Within r2SCAN on HSE06 geometries, an indium-for-tin substitution in rutile SnO2 [P42/mnm, no. 136] (charge +1, spin 1, about C2v symmetry, nucleus: Sn with 6 O at 2.04 to 2.07 Å, 4.76 Å from the atom with the most spin, mean of 2 alike) (remark: the isotropic part lacks core polarization) is found to have an a_iso(¹¹⁹Sn) of 9.64 MHz and an axial component b of the tin-119 hyperfine tensor (A∥ = A_iso + 2b) of 0.17 MHz.